{"formula": "CH3OH* dissociation to CH3O* + H* on the CoSi(100) surface exposing both Co and Si", "xc": "optB88-vdW//rev-vdW-DF2", "remark": "not checked against measurements", "reaction energy (each species adsorbed separately) [eV]": -0.46}
{"formula": "bare W(110) slab", "case": "reaction toluidine → C7H8N* + H* (by C-H scission; toluidine = p-toluidine), 1.13 nm² surface unit cell", "xc": "optB88-vdW//r²SCAN+rVV10", "remark": "not checked against measurements", "reaction energy (from the separated reactants to the adsorbed products) [eV]": -3.51}
{"formula": "Cl in place of one Ti atom 2.2 Å below the Ti(0001) surface", "case": "Cl relaxes off the site", "xc": "BEEF-vdW on rescaled rev-vdW-DF2 geometries", "remark": "the same calculation in rev-vdW-DF2 missed its lab check on pure metals; magnetic, but relaxed without spin; a whole plane shifted sideways, so it may depend on the slab's size; metastable, as a structure with a displaced host atom lies lower", "substitution energy (Cl taken from gaseous HCl minus ½ H2, Ti returned to solid Ti) [eV]": 1.23}
{"formula": "wurtzite AlN with Mg on 16.7% of the cation sites and Hf on 16.7% of the cation sites", "case": "(0001) film at +1% biaxial strain, one quasi-random Al32Mg8Hf8N48 cell", "xc": "r²SCAN+rVV10", "remark": "this method missed its lab check", "optical permittivity perpendicular to c": 4.78, "optical permittivity along c": 5.04}
{"formula": "polar orthorhombic (Pca21) ZrO2 with Si on 6.25% of the cation sites", "case": "(001) film at -1% biaxial strain, one quasi-random Zr30Si2O64 cell, single domain, axis 1 the long one and 3 along the polarization as counted from fluorite", "xc": "r²SCAN+rVV10", "remark": "not checked against measurements", "piezoelectric constant d33,f of a clamped film (along its normal) [pm/V]": -3.68}
{"formula": "V_O with added Cl near the a-Al2O3/a-InGaZnO4 interface", "case": "depth in a-Al2O3 = 2.0 Å, relative to interface 1", "xc": "HISS", "remark": "one site in one model; not checked against measurements", "binding energy (positive if bound) relative to a free Cl atom (charge +1 before and after) [eV]": 4.26}
{"formula": "the reaction Ru(dmbd)(CO)3* → Ru(CH3C(CH2)C(CH2)CH2)(CO)3* + H* on Ru(10-15)", "case": "dmbd: 2,3-dimethylbutadiene", "xc": "harmonic transition-state theory on r²SCAN+rVV10//rev-vdW-DF2", "remark": "the same calculation in rev-vdW-DF2 missed its lab check on barriers; it probably has a faster way to split; only an estimate, as no saddle converged", "log10 of the forward rate constant in s⁻¹ (200 °C)": 10.2, "log10 of the forward rate constant in s⁻¹ (300 °C)": 10.8, "log10 of the forward rate constant in s⁻¹ (400 °C)": 11.2, "log10 of the backward rate constant in s⁻¹ (300 °C, per site at unit coverages)": -1.4, "log10 of the reaction probability per collision from the gas (300 °C)": 0.0}
{"formula": "amorphous Si3N4 with 4.3×10¹⁴ cm⁻² NH2 and 4.3×10¹⁴ cm⁻² NH", "case": "reaction C7H5O2* + H* → PhCOOH at a full inhibitor layer of benzoic acid (bound by PhCOOH + NH2* → C7H5O2* + NH3; 4.3 per nm²), 1.16 nm² surface unit cell", "xc": "transition-state theory on HSE06-D3(BJ)//r²SCAN+rVV10", "remark": "r2SCAN+rVV10 missed its lab check on layers' densities and losses; its edge-sharing tetrahedra may be unusually reactive; one patch of a glass that a learned potential made; the saddle may be that of another motion; the slab has a lower form", "Arrhenius activation energy of the forward reaction (250 °C) [eV]": 2.50, "log10 of the rate constant of the forward reaction in s⁻¹ (250 °C)": -10.3}
{"formula": "amorphous Al2O3 with 7.2 OH/nm²", "case": "MoO2Cl2 adsorbed on a full inhibitor layer of CF3COOH (bound by CF3COOH + OH* → C2O2F3* + H2O; 3.6 per nm²), less one molecule per cell,, 1.11 nm² supercell, gas pressure 10 Pa", "xc": "transition-state theory on r²SCAN+rVV10", "remark": "not checked against measurements; one patch of a glass that a learned potential made; the slab has a lower form; with estimated vibrations", "log10 of the equilibrium fractional coverage by the intact molecule, ignoring reactions (400 °C)": -5.4}
{"formula": "substitutional chlorine impurity (Cl_O) in an amorphous oxide of In and Ga in the atomic ratio 1:2", "case": "O site originally coordinated by two Ga (1.84, 1.88 Å) and one In (2.17 Å), Fermi level at the CBM, referenced to ½Cl2 and ½O2", "xc": "HSE06 (relaxed in HSE06)", "remark": "a learned potential made the glass; not checked against measurements; one site in one model", "formation energy (charge +1) [eV]": 2.33}
{"formula": "elementary step NH3* + O* → NH2* + OH* on Al/Co-terminated CoAl(110)", "xc": "optB88-vdW//rev-vdW-DF2", "remark": "the same calculation in rev-vdW-DF2 missed its lab check; a lower minimum lies just before the saddle", "activation barrier from the separately adsorbed reactants [eV]": 0.94}
{"formula": "amorphous In-Ga-Zn oxide (In:Ga:Zn = 3:1:2)", "case": "In atom (bonded to 6 O at 2.10 to 2.38 Å), defect-free, quenched sample 4", "xc": "HSE06 on r²SCAN geometries", "remark": "such values missed their lab check, which had only other elements; a learned potential made the glass", "quadrupole coupling C_Q of ¹¹⁵In [MHz]": -259}